Simulation summary

When the reaction Si-H* + HfCp(NMe2)3 → Si-Hf(C5H5)(NMe2)2* + HNMe2 (HfCp(NMe2)3 = (cyclopentadienyl)tris(dimethylamido)hafnium) on β-Si3N4(0001) with 6.0 Si-H and 6.0 NH per nm² (1.50 nm² cell) is calculated with r²SCAN+rVV10 (remark: not checked against measurements), the ΔE_rxn (separated reactants → separated products) is 0.88 eV.

We ran transition-state theory on HSE06-D3(BJ)//r²SCAN+rVV10 on the reaction [C6H6O3P]* + Ru(tmm)(CO)3 → [C6H6O3P]Ru(tmm)(CO)2* + CO (Ru(tmm)(CO)3 = tricarbonyl(trimethylenemethane)ruthenium) at a full inhibitor layer of phenylphosphonic acid (bound by PhPO3H2 + OH* → PC6H6O3* + H2O; 3.4 per nm²), less one molecule per cell, on amorphous SiO2 with 4.1 OH per nm² (1.45 nm² cell, gas at 10 Pa) (remark: not checked against measurements; an unconfirmed saddle; one patch of a glass that a learned potential made; the slab has a lower form; with estimated vibrations) and found that its log10 of the net rate per site in s⁻¹ at 150 °C, ignoring competing reactions is -12.5, its log10 of the net rate per site in s⁻¹ at 250 °C, ignoring competing reactions is -10.2 and its log10 of the net rate per site in s⁻¹ at 350 °C, ignoring competing reactions is -8.6.

We ran optB88-vdW//r²SCAN+rVV10 on the reaction C10H23OSi* + H2 → C10H24OSi + H* at a full inhibitor layer of (dimethylamino)dimethyl(octyl)silane (bound by SiMe2(nOct)(NMe2) + H* → SiC10H23* + C2H7N; 2.7 per nm²) on amorphous Al₂O₃ surface with an OH density of 7.2 nm⁻² (A = 1.11 nm² per cell) (remark: r2SCAN+rVV10 missed its lab check on layers' densities and losses; crowded by its periodic images; one patch of a glass that a learned potential made; the slab has a lower form) and found that its TS energy relative to separated reactants is 1.71 eV.

When the reaction C6H9* + H2O → BuCCH + OH* at a full inhibitor layer of 1-hexyne (bound by BuCCH + OH* → C6H9* + H2O; 5.0 per nm²) on amorphous HfO2 with 6.7 OH per nm² (1.19 nm² cell, gas at 10 Pa) is calculated with transition-state theory on ωB97M-V//r²SCAN+rVV10 (remark: r2SCAN+rVV10 missed its lab check on layers' densities and losses; one patch of a glass that a learned potential made; other bonds change too; the loss may only thin the layer; the reference surface relaxed to a lower form), the log10 of the net rate per site in s⁻¹ at 150 °C, ignoring competing reactions is 0.6, the log10 of the net rate per site in s⁻¹ at 250 °C, ignoring competing reactions is 0.7, the log10 of the net rate per site in s⁻¹ at 350 °C, ignoring competing reactions is 0.8 and the log10 of the net rate per site in s⁻¹ at 450 °C, ignoring competing reactions is 0.8.

We ran transition-state theory on rev-vdW-DF2//r²SCAN+rVV10 on the reaction TiBr4 → TiBr3* + Br* at a full inhibitor layer of butanethiol (bound by BuSH → C4H9S* + ½ H2; 5.6 per nm²), less one molecule per cell, on clean TiN(100) (1.78 nm² slab cell, gas phase at 10 Pa) (remark: not checked against measurements; an unconfirmed saddle; the inhibitors move aside, over an unknown barrier; the reference layer relaxed to a lower form; with estimated vibrations) and found that its Arrhenius activation energy for reaction from the adsorbed state (400 °C) is 1.17 eV, its log10 of the forward rate constant from the adsorbed state (s⁻¹) at 400 °C is 3.3 and its base-10 logarithm of the per-site forward rate in s⁻¹ at 400 °C, assuming no reverse reaction is -7.4.

When bis(ethylcyclopentadienyl)ruthenium adsorbed on a full inhibitor layer of (dimethylamino)dimethyl(octyl)silane (bound by SiMe2(nOct)(NMe2) → SiC12H28N* + ½ H2; 1.3 per nm²), less one molecule per cell, on clean Cu(111) (A = 1.48 nm² per cell) is calculated with r²SCAN+rVV10, the minimum H(molecule)–Cu(surface) distance is 2.34 Å, the Δz of the precursor's Ru from the undisturbed layer's top heavy atom, positive above it is -0.1 Å and the Q_Bader(adsorbate) is -0.08 e.

When the reaction [C4H9O3P]* + MoCl5 → Cl* + [C4H9O3P]MoCl4* at a full inhibitor layer of butylphosphonic acid (bound by BuPO3H2 → PC4H10O3* + H*; 2.8 per nm²), less one molecule per cell, on wurtzite CoO(0001) with 5.7 bridging OH per nm² (a model of native cobalt oxide) (A = 1.40 nm² per cell) is calculated with optB88-vdW//r²SCAN+rVV10 (remark: not checked against measurements; an electron may have moved between the precursor and the surface; in the adsorbed product the ligand only bridges to the surface; the reference layer relaxed to a lower form; this method nearly closes the oxide's gap), the final-state energy with products adsorbed, relative to reactants at infinite separation is -2.10 eV.

When the reaction [C7H15F3NSi]* + MoCl5 → Cl* + [C7H15F3NSi]MoCl4* at a full inhibitor layer of (dimethylamino)dimethyl(3,3,3-trifluoropropyl)silane (bound by SiMe2(C2H4CF3)(NMe2) → SiC7H15NF3* + ½ H2; 2.0 per nm²) on bare Mo(110) (1.54 nm² cell, gas at 10 Pa) is calculated with transition-state theory on optB88-vdW//r²SCAN+rVV10 (remark: not checked against measurements; from a constrained structure, not a true saddle; the top may be a constrained point on the way into the layer; with estimated vibrations), the log10 of the back-reaction rate constant in s⁻¹ at 400 °C is -7.1 and the base-10 logarithm of the reactive sticking coefficient, 400 °C is 0.0.

When the reaction [C2H3O2]* + HfCl4 → Cl* + [C2H3O2]HfCl3* at a full inhibitor layer of acetic acid (bound by AcOH → C2H3O2* + ½ H2; 5.2 per nm²) on bare cubic TaN(100), distorted (A = 1.54 nm² per cell) is calculated with r²SCAN+rVV10 (remark: not checked against measurements; in the adsorbed product the ligand only bridges to the surface; the ideal slab's distortion is peculiar to this cell), the final-state energy with products adsorbed, relative to reactants at infinite separation is -1.02 eV.

We ran transition-state theory on rev-vdW-DF2//r²SCAN+rVV10 (no better than guessing on published processes) on the initial uptake of bis(ethylcyclopentadienyl)ruthenium with no inhibitor on uncovered Ta(110) compared with a SiOCH surrogate, methylated amorphous SiO₂ carrying 2.8 Si-bound CH₃ and 1.4 OH per nm² (under 10 Pa of precursor) (remark: this method missed its lab check on sticking probabilities; first steps on ideal surfaces, not a film's selectivity; one patch of a glass that a learned potential made; the limits are for a further step that takes 1 s or no time; the slab may have a lower form; this approach missed its lab check on selectivity; uptake on SiOCH may be too high; uptake on Ta(110) may be too high) and found that its lower bound on log10 of the ratio of uptake rates, Ta(110) to SiOCH, at 150 °C is 19.1 and its upper bound on log10 of the uptake-rate ratio, Ta(110) to SiOCH, at 150 °C is 22.0.

When the reaction MoCl5 → MoCl4* + Cl* at a full inhibitor layer of bis(dimethylamino)dimethylsilane (bound by SiMe2(NMe2)2 → SiC4H12N* + C2H6N*; 1.3 per nm²), less one molecule per cell, on clean C54-TiSi₂(001) (A = 1.57 nm² per cell) is calculated with r²SCAN+rVV10 (remark: not checked against measurements; its electronic state is in doubt; the slab has a lower form), the TS energy relative to separated reactants is -7.72 eV, the activation energy Ea referenced to the adsorbed state is 0.10 eV and the ΔE‡ shift of the TS level by the inhibitor (inhibited − uninhibited, best site on each) is -0.47 eV.

We ran transition-state theory on rev-vdW-DF2//r²SCAN+rVV10 on the reaction Ru(tmm)(CO)3 → C7H5O3Ru* + H* (by C-H scission; Ru(tmm)(CO)3 = tricarbonyl(trimethylenemethane)ruthenium) at a full inhibitor layer of butanal (bound by butanal → C4H7O* + ½ H2; 5.4 per nm²) on clean Pt(111) (1.67 nm² slab cell, gas phase at 10 Pa) (remark: not checked against measurements; a higher saddle may lie on the way; an unconfirmed saddle; the inhibitors move aside, over an unknown barrier; the reference layer relaxed to a lower form; with estimated vibrations) and found that its Arrhenius activation energy for reaction from the adsorbed state (250 °C) is 3.35 eV, its log10 of the forward rate constant from the adsorbed state (s⁻¹) at 250 °C is -20.5, its log10 of the back-reaction rate constant in s⁻¹ at 250 °C is 5.9 and its base-10 logarithm of the reactive sticking coefficient, 250 °C is -35.9.